Computed values

1. Be2Nb3Si2 in Immm, orthorhombic: r2SCAN meta-GGA density 6.16 g/cm³, energy above competing phases -25 meV/atom, cohesive energy 5.78 eV/atom, states at Fermi level 0.32 per eV per atom
2. KSiAsTe in Pca21: r2SCAN meta-GGA density 3.57 g/cm³, energy above competing phases 88 meV/atom, cohesive energy 3.20 eV/atom
3. Sc2Ti5Ge2N10 in P-3m1: r2SCAN meta-GGA density 5.09 g/cm³, energy above competing phases 33 meV/atom, cohesive energy 6.09 eV/atom, states at Fermi level 0.24 per eV per atom
4. VHfB4 in Pbam, orthorhombic: HSE06 hybrid DFT density 8.28 g/cm³